Simulation summary

Within r2SCAN+U+rVV10, orthorhombic MoBr3 [Fddd, orthorhombic] is found to have a bulk modulus of 20 GPa.